crystal	symmetry	case	theory	remark	result
wurtzite zinc monoxide	-	sodium on the zinc site next to a missing oxygen atom (NaZn–VO), net spin moment: 0 μB for charge +1, 1 μB for charge 0	r²SCAN	one charge is never the lowest (negative U); one charge would lose its carrier to a band; such values missed their lab check	lattice relaxation energy in charge state +1, starting from the relaxed structure of charge state 0 1.11 eV; HR factor, q = +1, starting at the q = 0 geometry 72; 1D effective phonon energy ħΩ, charge +1, +1/0 CCD 13 meV; 1D effective phonon energy ħΩ, charge 0, +1/0 CCD 13 meV
beta-Si3N4	P63/m	C on Si's site next to C on Si's site, net spin 0 μB at charge 0 and 1 μB at charge -1, in a metastable form at charge 0	HISS	one charge is never the lowest (negative U); the pair isn't bound at some charges; such values missed their lab check	lattice relaxation energy in charge state 0, starting from the relaxed structure of charge state -1 1.06 eV; HR factor, q = 0, starting at the q = -1 geometry 11; 1D effective phonon energy ħΩ, charge 0, 0/-1 CCD 92 meV; lattice relaxation energy in charge state -1, starting from the relaxed structure of charge state 0 0.95 eV; HR factor, q = -1, starting at the q = 0 geometry 10; 1D effective phonon energy ħΩ, charge -1, 0/-1 CCD 86 meV
tetragonal rutile tin(IV) oxide	-	carbon on the oxygen site (CO), net spin moment: 1 μB for charge +5, 0 μB for charge +4, metastable defect configuration for charge +4	DD-r²SCAN	it has rearranged away from the named sites; one charge is never the lowest (negative U); the same atoms are lower as another defect; an unsure charge correction; such values missed their lab check	lattice relaxation energy in charge state +5, starting from the relaxed structure of charge state +4 1.09 eV; HR factor, q = +5, starting at the q = +4 geometry 50; 1D effective phonon energy ħΩ, charge +5, +5/+4 CCD 17 meV; lattice relaxation energy in charge state +4, starting from the relaxed structure of charge state +5 0.77 eV; HR factor, q = +4, starting at the q = +5 geometry 31; 1D effective phonon energy ħΩ, charge +4, +5/+4 CCD 18 meV
ZB gallium monoarsenide	-	copper on the gallium site (CuGa), net spin moment: 2 μB for charge 0, 1 μB for charge -1	DD-r²SCAN	such values missed their lab check	lattice relaxation energy in charge state 0, starting from the relaxed structure of charge state -1 0.06 eV; HR factor, q = 0, starting at the q = -1 geometry 4.0; 1D effective phonon energy ħΩ, charge 0, 0/-1 CCD 13 meV; lattice relaxation energy in charge state -1, starting from the relaxed structure of charge state 0 0.07 eV; HR factor, q = -1, starting at the q = 0 geometry 4.5; 1D effective phonon energy ħΩ, charge -1, 0/-1 CCD 14 meV